DFT results

crystal  space group  system  method  remark  result  experiment
GaCo<sub>4</sub>Sc<sub>5</sub>  #123  +1.6% uniaxial deformation along [100]  r²SCAN  -  net magnetic moment μ 0.2 μ_B/atom  -
Co<sub>4</sub>Nb<sub>3</sub>TaP<sub>4</sub>  #6  at p = 6 GPa  optB88-vdW  -  DOS near E<sub>F</sub> (about ±0.4 eV) 0.692 states/eV per atom  -
Ge<sub>3</sub>Sn<sub>3</sub>Si<sub>2</sub>  #8  -  HSE06  -  lattice constant a 8.394 Å; b 8.403 Å; c-axis lattice parameter 7.263 Å; density ρ 4.999 g/cm3; nearest-neighbor distance averaged over all atoms 2.478 Å; conventional unit cell angle β 125.2 degrees  -
BeTe  F-43m  +4.5% shear strain between [110] and [001]  HSE06+BSE  -  index of refraction at 589 nm (excitons included) 3.019  unstrained BeTe (F-43m): refractive index 2.65 (at 589 nm)
C7H11NO5  P-1  -  r2SCAN+D3(BJ)  doubtful  electron effective mass m* 7.01 mₑ  -
Ni2Se3  R-3  -0.5% biaxial strain in the (0001) plane  HSE06  -  DOS near E<sub>F</sub> (about ±0.2 eV) 0.328 states/eV per atom  -
Mg<sub>2</sub>CuSrF<sub>8</sub>  #65  -  GGA-PBEsol  -  net magnetic moment μ 0.1 μ_B/atom  -
Ni<sub>2</sub>PdCoSi<sub>4</sub>  #6  -  PET-MAD-S 1.6 (machine-learned potential)  -  V/N 13 Å3/atom  -
IrNa<sub>2</sub>Br<sub>6</sub>  #225  -  GGA-PBEsol  -  V/N 28 Å3/atom  -
MoNb<sub>5</sub>HfN<sub>7</sub>  #107  -  MACE-MPA-0 (machine-learned potential)  -  elastic constant C<sub>44</sub> 74.23 GPa; polycrystalline Poisson's ratio ν (Hill average) 0.340; polycrystalline longitudinal sound velocity 7.087 km/s; transverse acoustic velocity v<sub>T</sub> in polycrystalline form 3.486 km/s; Debye temperature Θ<sub>D</sub> from the average sound velocity 522.4 K  -
Ag<sub>4</sub>SF<sub>2</sub>  #139  -  rev-vdW-DF2  -  directional harmonic mean hole mass ⟨1/m<sub>h</sub>*⟩⁻¹ 0.815 mₑ  -
Mo<sub>2</sub>Ta<sub>5</sub>  #166  -  HSE06  -  DOS near E<sub>F</sub> (about ±0.2 eV) 0.726 states/eV per atom  -
Ga2SbP  Pmc21  -  GAM  doubtful: the gap is so narrow that the bands may be crossed or inverted  theoretical electronic band gap 0.1 eV  -
Na2SiMoN4  I-4  -  PET-OMat-S (machine-learned potential)  -  formation energy per atom -0.7 eV atom⁻¹  -
Al<sub>2</sub>ScLaO<sub>6</sub>  #123  -  GGA-PBEsol  without LO-TO splitting  top zone-centre optical mode 805 1/cm  -
AgAs2BiSe6  -  sheet  GGA-PBEsol  doubtful  electron affinity 5.0 eV  -
FeCuCaGe<sub>2</sub>  #119  under biaxial strain of +2.4% in the (001) plane  r²SCAN  not the ground state  net magnetic moment μ 0.5 μ_B/atom  -
ScMg3AlO6  R3m  -  MACE-MPA-0 (machine-learned potential)  -  formation energy per atom -3.1 eV atom⁻¹  -
NbCr<sub>2</sub>TiO<sub>8</sub>  #21  at p = 3 GPa  r²SCAN  -  lattice constant a 5.364 Å; b 9.419 Å; c-axis lattice parameter 5.355 Å; density ρ 4.576 g/cm3; nearest-neighbor distance averaged over all atoms 1.920 Å; minimum first-shell distance around O 1.891 Å  -
CuNb<sub>6</sub>AsP  #174  -  r²SCAN  -  DOS near E<sub>F</sub> (about ±0.2 eV) 0.846 states/eV per atom  -
V<sub>2</sub>Sr<sub>2</sub>O<sub>5</sub>  #47  -  optPBE-vdW  doubtful: it includes the strain energy of another functional's geometry  formation energy per atom -2.8 eV atom⁻¹  -
Bi<sub>2</sub>OS<sub>2</sub>  #129  -  vdW-DF-C09  -  elastic constant C<sub>33</sub> 81.82 GPa; elastic constant C<sub>44</sub> 18.94 GPa; polycrystalline Poisson's ratio ν (Hill average) 0.303  -
SrAcFeO4  I4mm  spins 120° spiral  GGA-PBEsol  -  net magnetic moment μ 0.0 μ_B/atom  -
Pt<sub>6</sub>Co<sub>5</sub>Mo  #71  at p = 2 GPa  GGA-PBEsol  -  net magnetic moment μ 0.7 μ_B/atom  -